r2SCAN + T-matrix gives an interstitial Mg atom in m-hafnium oxide (charge state +2) (remark: not checked against measurements; the defect's scattering is probably a little low; a charged defect's resonance can depend on the cell's size; the host's anharmonic force constants fit less well than usual) a lowest resonant phonon-scattering frequency (sharp or broad, from the scattering phase shifts) of 2.6 THz. B2GP-PLYP-D3(BJ)//ωB97X-D3(BJ) predicts that gaseous MgPh2 (name: diphenylmagnesium) (remark: not checked against measurements) has a vertical ionization energy of 8.48 eV, an adiabatic ionization energy of 7.85 eV, an adiabatic electron affinity of 0.56 eV and an anion vertical detachment energy of 1.15 eV. LC-ωPBE + transition-state theory with a kT/h prefactor gives a C dangling bond (backed by three C) near the interface of SiO2 on diamond(111) (0.7 Å into the diamond from interface 1, total charge 0, reaction: C• + HF → C-F + H) (remark: one path at one site in one model; not checked against measurements) a log10 of the zero-point-corrected forward rate per second (at 125 °C) of -27.5, a log10 of the zero-point-corrected forward rate per second (at 400 °C) of -10.8, a log10 of the zero-point-corrected reverse rate per second (at 125 °C) of -4.2 and a log10 of the zero-point-corrected reverse rate per second (at 400 °C) of 3.0. DFT-r2SCAN gives ruthenium monosilicide (space group Pm-3m) (tensile axis ∥ [211], all other σ_ij = 0) a lowest phonon frequency (over a small supercell's wavevectors without the translations, negative if imaginary, at 5% tensile strain) of 2.67 THz.